Simulation summary

We ran PBEsol on r2SCAN geometries on chromium on the tungsten sublattice at the γus configuration for (112) slip by 1/2[111̄] in W (Im3̄m) (remark: not checked against measurements) and found that its segregation energy (on the site nearest the fault plane, negative if bound) is -0.272 eV.
When tellurium on an iridium site at a coherent twin boundary (CTB) on (111) in Ir (Fm3̄m) is calculated with r²SCAN (remark: not checked against measurements), the segregation energy (on the site nearest the fault plane, negative if bound) is -0.106 eV and the segregation energy (on the lowest site near the fault, negative if bound) is -0.117 eV.
We ran PBEsol on rescaled r2SCAN geometries (VASP) on Ti_Ge at the ESF on the (111) plane in Ge (Fd3̄m) (q = 0) (remark: not checked against measurements) and found that its segregation energy (on the site nearest the fault plane, negative if bound) is -0.085 eV and its segregation energy (on the lowest site near the fault, negative if bound) is -0.137 eV.
When V on Ti's site at the stacking fault on (001) in TiSi2 (Fddd) (with a shift of 1/4[110], axes b < a < c) is calculated with PBEsol on r2SCAN geometries (remark: not checked against measurements), the segregation energy (on the site nearest the fault plane, negative if bound) is -0.014 eV and the segregation energy (on the lowest site near the fault, negative if bound) is -0.023 eV.
We ran RPBE on r2SCAN geometries on tin on a ruthenium site at a coherent twin boundary (CTB) on (101̄2) in Ru (P6₃/mmc) (remark: not checked against measurements; the reference site may not be converged) and found that its segregation energy (on the tighter site in the fault plane, negative if bound) is -0.053 eV and its segregation energy (on the lowest site near the fault, negative if bound) is -0.476 eV.
When lead on a copper site at a coherent twin boundary (CTB) on (111) in Cu (Fm3̄m) is calculated with RPBE on r2SCAN geometries (remark: not checked against measurements), the segregation energy (on the site nearest the fault plane, negative if bound) is -0.047 eV.
When N occupying the Si lattice site at a (4,4)-type quadruple Shockley fault lying in the (0001) plane of CSi (P6₃mc) (4H, Zhdanov sequence towards the Si face, q = +1) is calculated with PBEsol on rescaled r2SCAN geometries (VASP) (remark: not checked against measurements; uncertain by about 0.01 eV from the potential step across the fault), the segregation energy (on the site nearest the fault plane, negative if bound, from the bulk's cubic site, from the side of the polar fault on which the guest's energy is lower) is 0.186 eV and the segregation energy (on the lowest site near the fault, negative if bound, from the bulk's cubic site, from the side of the polar fault on which the guest's energy is lower) is 0.103 eV.
We ran BEEF-vdW on rescaled rev-vdW-DF2 geometries on Br in place of one Si atom in the top plane of the Co/Si-terminated CoSi(100) surface (Br relaxes off the site) (remark: the same calculation in rev-vdW-DF2 missed its lab check on pure metals) and found that its segregation energy (from the like site 4.4 Å deep, negative if this site is favored) is -5.30 eV.
We ran rev-vdW-DF2 on the S_Si defect 3.1 Å beneath the Ni-terminated (100) surface of δ-Ni₂Si (c > a > b cell setting) (remark: this method missed its lab check on pure metals) and found that its segregation energy (from the like site 3.5 Å deep, negative if this site is favored) is -0.09 eV.
We ran r²SCAN on S_N at the ESF on the (0001) plane in GaN (P6₃mc) (q = +1) (remark: not checked against measurements) and found that its segregation energy (on the site nearest the fault plane, negative if bound, from the side of the polar fault on which the guest's energy is lower) is 0.134 eV and its segregation energy (on the lowest site near the fault, negative if bound, from the side of the polar fault on which the guest's energy is lower) is -0.016 eV.
We ran HSE06 on r2SCAN geometries on the Cu interstitial at a (110) APB in InP (F4̄3m) (with an in-plane translation away from the ideal structure, q = +1) (remark: not checked against measurements; the reference site may not be converged) and found that its segregation energy (on the lowest site in the fault, negative if bound) is 0.012 eV and its segregation energy (on the lowest site near the fault, negative if bound) is 0.005 eV.
When Cd on Mo's site at the top of the slip by 1/2[11-1] on (112) in Mo (Im-3m) is calculated with r²SCAN (remark: not checked against measurements), the segregation energy (on the site nearest the fault plane, negative if bound) is -0.849 eV.
When Cd_Ga at the (110) APB in GaP (F4̄3m) (with an in-plane translation away from the ideal structure, q = -1) is calculated with r2SCAN (VASP) (remark: not checked against measurements; the reference site may not be converged), the segregation energy (on the site nearest the fault plane, negative if bound) is 0.246 eV and the segregation energy (on the lowest site near the fault, negative if bound) is -0.162 eV.
We ran r2SCAN (VASP) on Na interstitial at the (111) coherent twin boundary in Si (Fd3̄m) (q = +1) (remark: not checked against measurements) and found that its segregation energy (on the lowest site in the fault, negative if bound) is -0.722 eV.
We ran PBEsol on r2SCAN geometries on Pd dopant at an Ti lattice site, cation-plane coherent TB on (111), in NTi (Fm3̄m) (remark: not checked against measurements; the reference site may not be converged; a lower structure may be missing) and found that its segregation energy (on the site nearest the fault plane, negative if bound) is -0.319 eV.
When N_Se at the (111) intrinsic stacking fault in SeZn (F4̄3m) (q = -1) is calculated with HSE06 on r2SCAN geometries (remark: not checked against measurements), the segregation energy (on the site nearest the fault plane, negative if bound, from the side of the polar fault on which the guest's energy is lower) is 0.030 eV and the segregation energy (on the lowest site near the fault, negative if bound, from the side of the polar fault on which the guest's energy is lower) is 0.010 eV.
When Mg_Al at the inversion domain boundary with the IDB* structure on the (101̄0) plane in AlN (P6₃mc) (q = -1) is calculated with r²SCAN (remark: not checked against measurements), the segregation energy (on the site nearest the fault plane, negative if bound) is -0.076 eV.
When Au on Ag's site at the intrinsic stacking fault on (111) in Ag (Fm-3m) is calculated with RPBE on rescaled r2SCAN geometries (VASP) (remark: not checked against measurements), the segregation energy (on the site nearest the fault plane, negative if bound) is 0.003 eV and the segregation energy (on the lowest site near the fault, negative if bound) is 0.000 eV.
When osmium on a gold site at a coherent twin boundary (CTB) on (111) in Au (Fm3̄m) is calculated with RPBE on r2SCAN geometries (remark: not checked against measurements; this method finds another magnetic state), the segregation energy (on the site nearest the fault plane, negative if bound) is 0.065 eV and the segregation energy (on the lowest site near the fault, negative if bound) is 0.056 eV.
When Co on Ru's site at the antiphase boundary on (112) in RuAl (Pm-3m) (with a shift of 1/2[11-1], after sliding sideways from the ideal structure) is calculated with RPBE on r2SCAN geometries (remark: not checked against measurements; the guest's magnetic state differs between sites; this method finds another magnetic state), the segregation energy (on the site nearest the fault plane, negative if bound) is 0.021 eV.
When cadmium on the rhodium sublattice at the γus configuration for (111) slip by 1/6[112̄] in Rh (Fm3̄m) is calculated with RPBE on r2SCAN geometries (remark: not checked against measurements), the segregation energy (on the site nearest the fault plane, negative if bound) is -0.192 eV.
We ran r2SCAN (VASP) on Os_Al at the (111) intrinsic stacking fault in Al (Fm3̄m) (remark: not checked against measurements; the reference site may not be converged) and found that its segregation energy (on the site nearest the fault plane, negative if bound) is 0.086 eV and its segregation energy (on the lowest site near the fault, negative if bound) is -0.088 eV.
We ran HSE06 on r2SCAN geometries on Zn_Ga at the (111) intrinsic stacking fault in GaSb (F4̄3m) (q = -1) (remark: not checked against measurements) and found that its segregation energy (on the site nearest the fault plane, negative if bound, from the side of the polar fault on which the guest's energy is lower) is 0.021 eV and its segregation energy (on the lowest site near the fault, negative if bound, from the side of the polar fault on which the guest's energy is lower) is 0.012 eV.
When Fe substituting for In at the I2 intrinsic stacking fault on (0001) in InN (P6₃mc) (q = 0) is calculated with HSE06 on r2SCAN geometries (remark: not checked against measurements), the segregation energy (on the site nearest the fault plane, negative if bound) is 0.023 eV and the segregation energy (on the lowest site near the fault, negative if bound) is 0.000 eV.
We ran RPBE on r2SCAN geometries on the Ta vacancy at the unstable stacking fault for 1/2[11̄1](110) slip in Ta (Im3̄m) (remark: not checked against measurements) and found that its segregation energy (on the site nearest the fault plane, negative if bound) is -0.566 eV.